Compound  Case  Method  Remark  Result
t-Hf0.5Zr0.5O2:Tm (P42/nmc) with 18.8% Tm on the cation sublattice and 4.69% charge-compensating V_O on the O sublattice  zero stress, one Hf13Zr13Tm6O61 special quasirandom structure (SQS)  r2SCAN+rVV10  not checked against measurements; nearer to cubic than to tetragonal  pseudocubic short-axis length 5.115 angstrom; intermediate pseudocubic lattice parameter 5.119 angstrom; longest edge of the pseudocubic cell 5.120 angstrom
amorphous SiO2 with 4.1 OH per nm²  etch step (*O)2SiF2 + HF(g) + iPrOH(g) → (*O)SiF3 + *OH + CH3(CH(CH3)(OH))(g) (HF breaking the Si-O back bond, with iPrOH as the proton's relay; once the site has reacted with 1 HF), at the Si that starts bonded to F at 1.57, F at 1.58, O at 1.60 and O at 1.61 Å, whose 1.61 Å bond breaks, 1.45 nm² cell  HSE06-D3(BJ)//r2SCAN+rVV10 with a ωB97M-V cluster correction  not checked against measurements; one patch of a glass that a learned potential made; one site of one small amorphous model; the surface is metastable, as it has a lower form  E(slab with both reactants co-adsorbed) − E(slab) − ΣE(isolated molecules) -1.45 eV; reaction energy from separated reactants to separated products -0.58 eV; energy change on forming the adsorbed products from the separated reactants -1.27 eV; desorption energy of the gas-phase product 0.68 eV